We ran HISS on near-interfacial V_O defect with one Cl atom added, a-SiO2 on a-InGaZnO4, model #2 (d_int = 1.7 Å (in a-SiO2, from interface #1)) (remark: one site in one model; includes a wider rearrangement of the stack; a nearby site is lower; a lower state of another sort isn't counted; not checked against measurements) and found that its energy gain on capture of a free Cl atom (positive if bound), Fermi level at the a-InGaZnO4 valence band maximum is 1.64 eV and its energy required to remove the Cl atom to a free atom, with the Fermi level at midgap of amorphous InGaZnO4 is 3.42 eV.
We ran HISS on missing O atom with Cl added, near the boundary of amorphous HfO2 on amorphous In2O3 (d_int = 1.3 Å (in a-In2O3, from interface #1)) (remark: one site in one model; a nearby site is lower; a lower state of another sort isn't counted; a lower structure may be missing; not checked against measurements) and found that its energy gain on capture of a free Cl atom (positive if bound), Fermi level at the a-In2O3 valence band maximum is -1.31 eV, its energy required to remove the Cl atom to a free atom, with the Fermi level at midgap of amorphous In2O3 is 0.17 eV and its binding energy of Cl relative to a free Cl atom (positive if bound), Fermi level at the CBM of amorphous In2O3 is 1.65 eV.